Computed values

[B3LYP-D4/C-PCM] first intermediate in the aqueous cleavage of the Si-O bond of Si(OH)3-OAl(OH)3⁻ (a cluster model of a silicate of Al) by HF, 3 further explicit waters, etchant at 1 mol/L, associative path; at this point: adduct: Si-O distance (bond to the leaving group) = 1.630 Å, Si-F distance (new bond) = 1.858 Å, angle between the new bond and the bond to the leaving group = 90 degrees
[r2SCAN meta-GGA] In-Ga-Zn oxide (amorphous, 3:2:1 metal atomic ratio), O atom (bonded to 2 Ga; 3.73 Å from the defect) at an O vacancy holding one H (charge +1; as H on metal; the missing O was bonded to 2 In, 1 Ga and 1 Zn; nearest metals Ga at 1.9 Å, Zn at 2.5 Å, In at 2.7 Å, In at 3.1 Å and In at 3.6 Å) (remark: such values missed their lab check; a learned potential made the glass): quadrupole coupling C_Q of ¹⁷O = 5.49 MHz, field-gradient asymmetry η = 0.11
[r²SCAN + transition-state theory with r²SCAN vibrations] the Si adatom on Si/Zr-terminated C49 ZrSi2(001), ideal cut (remark: this method missed its lab check on pure metals' adatoms; a lower path may exist; uses lower magnetic states in which it wasn't relaxed; this ideal face wouldn't be stable in equilibrium): log10 of the defect's own diffusion coefficient in cm²/s at 300 °C (across [100]) = -17.5
[r²SCAN + Landauer transport] fcc Cu(111) / one sheet of h-BN / fcc Cu(111) junction, listed from the bottom up, strained by up to 0.3%, close-packed rows parallel, the two leads twinned, taking the sheet's zigzag rows (remark: this method missed its lab check on sharp joins of pure metals; an idealized interface): specific resistance = 11.7 fΩ m², mean electron reflection probability = 92.9 %, Landauer conductance per area = 0.07960 ×10¹⁵ S/m²
[HSE06 hybrid DFT] c-In2O3, nitrogen–silicon complex (N_O–Si_In), charge +3, spin 1/2, on the In site with 6 O at a mean 2.19 Å, about C1 symmetry, nucleus: Si with 4 O at 1.73 to 1.82 Å and 1 N at 1.79 Å, part of the defect, 1.79 Å from the atom with the most spin: net spin on the atom (in its Voronoi cell) = 0.000 electrons, net s spin on the atom (in its PAW sphere) = -0.004 electrons, net p spin on the atom (in its PAW sphere) = -0.006 electrons, net d spin on the atom (in its PAW sphere) = 0.003 electrons
[scalar-relativistic LDA] two-atom system of uncharged Tc and I in free space, b = 0 trajectory on the lowest electronic state found, as a function of relative translational energy (remark: not checked against measurements): distance of closest approach (at 1 eV) = 1.921 Å, distance of closest approach (at 3 eV) = 1.856 Å, distance of closest approach (at 10 eV) = 1.708 Å, distance of closest approach (at 30 eV) = 1.501 Å, distance of closest approach (at 100 eV) = 1.228 Å, distance of closest approach (at 300 eV) = 0.968 Å
[rev-vdW-DF2//r²SCAN+rVV10] Si0.5Ge0.5(001)-(2×1) with H background coverage around the reaction site, fully strained to Si (−2.0%), reaction Cl* + H* → HCl(g) (recombinative desorption) at the two atoms of one dimer (Si-Cl and Si-H), cell cross-section 2.36 nm² parallel to the surface (remark: not checked against measurements; one random arrangement of the alloy): reaction energy (to the separated products) = 2.71 eV, reaction energy (to the adsorbed products, before desorption) = 2.48 eV, desorption energy of the gaseous product = 0.23 eV
[binary-encounter-Bethe (BEB) theory on Hartree-Fock orbitals with an ωB97M-V threshold] gaseous Ge(OH)(acac), name: (acetylacetonato)(hydroxo)germanium (remark: not checked against measurements): total electron-impact ionization cross section at 10 eV = 0.263 Å², total electron-impact ionization cross section at 12 eV = 0.915 Å², total electron-impact ionization cross section at 15 eV = 2.19 Å², total electron-impact ionization cross section at 20 eV = 5.63 Å², total electron-impact ionization cross section at 30 eV = 11.4 Å², total electron-impact ionization cross section at 50 eV = 16.6 Å²
[r²SCAN+rVV10] rutile-structured TiO2 with 2 gallium substituted for titanium and 1 missing oxygen atom per 24 formula units, lowest arrangement found, stress-free, space group Amm2 (remark: not checked against measurements): share of O in the valence band edge = 0.98, share of Ti in the conduction band edge = 0.92, share of O in the conduction band edge = 0.05
[DFT (PBEsol)] IrAl (space group Pm-3m), antisite disorder, long-range order parameter 0.00, where 1 is ordered and 0 random (remark: the lattice partly rebuilt itself on relaxing; a cell changed shape, which a film might not allow): shortest distance from Al to the nearest Al = 2.50 Å, shortest distance from Al to the nearest Ir = 2.33 Å, shortest distance from Ir to the nearest Ir = 2.56 Å
[transition-state theory on rev-vdW-DF2//r²SCAN+rVV10] Ru(0001) (clean surface), bis(cyclopentadienyl)dimethylhafnium adsorbed on a full inhibitor layer of pyridine (bound by pyridine → pyridine*; 2.5 per nm²), cell footprint 1.57 nm² (remark: not checked against measurements; with estimated vibrations): Arrhenius activation energy of molecular desorption (250 °C) = 0.56 eV, log10 of the rate constant of molecular desorption in s⁻¹ (150 °C) = 11.1, log10 of the rate constant of molecular desorption in s⁻¹ (250 °C) = 12.4
[RPBE//r²SCAN+rVV10] NiCl2(10-14), reaction Ni* + 2 Cl* + HI(g) → Ni vacancy + NiClI(g) + HCl(g) at a top Ni atom (originally bonded to 5 Cl), 1.44 nm² cell (remark: r2SCAN+rVV10 missed its lab check on which materials etch): overall reaction energy per atom removed = 1.11 eV
[r²SCAN+rVV10] SiH3 adsorption complex on OH-covered amorphous Al2O3, with 7.2 OH groups/nm², molecular adsorption, coverage 0.90 nm⁻² (remark: one small patch, and a learned potential made the glass; the surface is metastable, as it has a lower form): shortest bond from adsorbate Si to surface O = 1.70 Å, largest change in Si-H bond length on adsorption = -0.006 Å
[ωB97M-V//ωB97X-D3(BJ)] gas-phase dissociation WPhCl5 → WPhCl4 + Cl (remark: not checked against measurements): bond dissociation energy at 0 K = 1.61 eV
[r2SCAN meta-GGA] amorphous Ga-Zn oxide (Ga:Zn = 1:5), O atom (bonded to 4 Zn; 2.64 Å from the defect) at an O vacancy (charge +2; the missing O was bonded to 4 Zn; nearest metals Zn at 2.1 Å, Zn at 2.3 Å, Zn at 2.3 Å, Zn at 2.4 Å and Zn at 2.9 Å) (remark: such values missed their lab check; a learned potential made the glass): quadrupole coupling C_Q of ¹⁷O = 3.11 MHz, field-gradient asymmetry η = 0.74
[HSE06 ΔSCF on r²SCAN+rVV10 geometries] OH-terminated m-ZrO2(-111) (4.5 bridging OH nm⁻²), O atom (in C2F3O2; bonded to C, and to Zr of the surface; one of 2 alike) of the adsorbed product of the step OH* + CF3COOH → O2CCF3* + H2O, adsorbed at an areal density of 0.75/nm² (remark: its lab check passed, but had no case like this; the product may have lower forms): core-level O 1s binding energy (from the vacuum level of the adsorbate-free surface, calibrated to one measured line) = 537.12 eV, core-level O 1s binding-energy shift (relative to the substrate's own line) = 2.49 eV
[LAK on r²SCAN geometries] amorphous InGaZnO4 with a low mass density of 5.53 g cm⁻³, O atom (bonded to 2 In and 1 Zn; 2.25 Å from the defect) at an O vacancy holding one H (charge -1; as H on metal; the missing O was bonded to 3 In and 1 Zn; nearest metals In at 1.7 Å, Zn at 2.0 Å, In at 2.5 Å, In at 2.7 Å and In at 2.8 Å) (remark: such values missed their lab check; a learned potential made the glass; it may ionize in a larger cell; metals trap two of the electrons, and in HSE06 such forms are almost never as stable as charge +1; the sign means little, as η is near 1): quadrupole coupling C_Q of ¹⁷O = -2.80 MHz
[rev-vdW-DF2] AlCpCl2 adsorbed on Al/Co-terminated CoAl(110): shortest bond from adsorbate Al to surface Co = 2.34 Å, shortest bond from adsorbate Al to surface Al = 2.62 Å, shortest bond from adsorbate C to surface Co = 2.06 Å, shortest bond from adsorbate C to surface Al = 2.28 Å, shortest bond from adsorbate Cl to surface Co = 2.36 Å, longest C-C bond length within the adsorbate = 1.52 Å
[r²SCAN + T-matrix and Boltzmann transport] diamond cubic Si (space group Fd-3m), rhenium at a substitutional site (Re_Si), net charge -1 per defect, number density 1 x 10^20/cm^3, scattering by free charge carriers excluded (remark: this method missed its lab check on dopants that give free carriers): lattice thermal conductivity at 200 K = 76.5 W/(m K), lattice thermal conductivity at 400 K = 48.1 W/(m K), lattice thermal conductivity at 600 K = 35.8 W/(m K)
[DFT-LDA] La-doped wurtzite AlN with La on 16.7% of cation sites, confined to alternate (0001) planes, σ = 0, Al40La8N48 supercell, monodomain (remark: not checked against measurements): piezoelectric constant e33 = 1.29 C/m², piezoelectric constant e31 = -0.55 C/m², piezoelectric constant e15 = -0.61 C/m², piezoelectric constant e31,f of a clamped film = -0.99 C/m²
[r²SCAN with HSE06 band edges] monoclinic HfO2 (space group P21/c), Cr on Hf's site (remark: less sure for a partly filled d or f shell; the host's gap may be too narrow; this method missed its lab check): transition level above valence band (+2/+1) = 0.77 eV, transition level below conduction band (+2/+1) = 4.91 eV, transition level above valence band (+1/0) = 1.13 eV, transition level below conduction band (+1/0) = 4.55 eV, transition level above valence band (0/-1) = 1.79 eV, transition level below conduction band (0/-1) = 3.89 eV
[rev-vdW-DF2//r²SCAN+rVV10] CoCl2(10-14) with one added CoCl2 unit, reaction Co(py)* + 2 Cl* → CoCl2(py)(g) (py = pyridine) at the added Co atom (originally bonded to 4 Cl), simulation cell with a 1.49 nm² cross-section parallel to the surface (remark: not checked against measurements): desorption energy of the etch product = 1.87 eV
[r²SCAN + defect scattering theory] Mo (space group Im-3m), Zr on Mo's site: residual resistivity in the dilute limit = 1.21 μΩ cm per at.%
[r²SCAN+rVV10] calcium- and germanium-codoped wurtzite AlN, with 8.33% and 8.33% of cation sites occupied, respectively, zero pressure, one Al40Ca4Ge4N48 SQS: static permittivity perpendicular to c (at fixed strain) = 8.41, static permittivity along c (at fixed strain) = 9.89
[PBEsol with a finer k-mesh on r²SCAN+rVV10 geometries] zero-bias MIM junction of FE HfO2(001) (Pca2_1) with Cu(111) on both sides, t_FE = 8 cation layers, Cu (fcc) strained to the FE, abrupt interfaces, single domain, P referenced to Fm-3m fluorite (remark: the same calculation in HSE06 missed its lab check; the electrode is strained by up to 5.3%): electron barrier (interface that the polarization points away from) = 2.22 eV, electron barrier (interface that the polarization points toward) = 2.45 eV, hole barrier (interface that the polarization points away from) = 2.20 eV, hole barrier (interface that the polarization points toward) = 1.97 eV
[HSE06 on r²SCAN geometries] In-Ga-Zn oxide (amorphous, 4:2:3 metal atomic ratio), O atom (bonded to 2 In and 1 Ga; 2.91 Å from the defect) at interstitial H (charge -1; as a hydroxyl; nearest metals Zn at 2.4 Å, Zn at 2.6 Å, Ga at 2.7 Å, In at 2.8 Å and In at 2.8 Å) (remark: such values missed their lab check; a learned potential made the glass; metals trap two of the electrons, and in HSE06 such forms are almost never as stable as charge +1): quadrupole coupling C_Q of ¹⁷O = 4.80 MHz
[RPBE on rescaled rev-vdW-DF2 geometries] W in place of one Si atom 4.2 Å below the Si-terminated TaSi2(10-12) surface (remark: the same calculation in rev-vdW-DF2 missed its lab check on pure metals): substitution energy (W taken from solid W, Si returned to solid Si) = 2.27 eV
[r²SCAN+rVV10//rev-vdW-DF2] Al(N(CH3)2)3 adsorbed on Al/Ni-terminated NiAl(110) (remark: the same calculation in rev-vdW-DF2 missed its lab check): adsorption energy (negative if bound) = -2.76 eV, formation energy (against Al(s), CH4(g), NH3(g) and H2(g)) = 2.96 eV
[rev-vdW-DF2] the reaction C2H5* → CH3CH* + H* on Rh(211) (remark: this method missed its lab check): activation barrier from the adsorbed reactant = 0.31 eV
[r²SCAN+rVV10] amorphous SiO2 with 4.1 OH per 100 Å² of surface, reaction C2H5O* + H2 → EtOH + H* at a full inhibitor layer of ethanol (bound by EtOH + OH* → C2H5O* + H2O; 3.4 per nm²), cell footprint 1.45 nm² (remark: this method missed its lab check on layers' densities and losses; one patch of a glass that a learned potential made; the slab has a lower form): reaction energy (from the separated reactants to the adsorbed products) = 0.85 eV, reaction energy (from the separated reactants to the separated products) = 1.33 eV, desorption energy of the gaseous product = 0.48 eV
[PBE0-D3(BJ)//ωB97X-D3(BJ)] product complex of the gas-phase protolysis Cu(iPr-amd) + HI → CuI + HiPr-amd, singlet; HiPr-amd: N,N'-diisopropylacetamidine, iPr-amd: N,N'-diisopropylacetamidinate (remark: not checked against measurements): enthalpy at 298 K relative to the separated reactants = -313.2 kJ/mol
[r²SCAN+rVV10] pseudomorphic Os on Al(110): biaxial misfit strain (positive if stretched) (against fcc (110) at the same volume per atom) = 4.5 %